rev-vdW-DF2 run on SiBr adsorbate on a tetragonal MoSi2(112) slab with Si termination and a pre-existing O adlayer of 12.1 atoms nm⁻², in-plane cell area 1.24 nm² (remark: the surface itself rearranges; the layer has a lower arrangement that the search missed; may include a further rebuilding of the surface) finished: shortest bond from adsorbate Si to surface Si = 2.34 Å, shortest bond from adsorbate Si to surface Mo = 3.19 Å, shortest bond from adsorbate Br to surface Si = 2.60 Å, Si-Br bond length within the adsorbate = 2.45 Å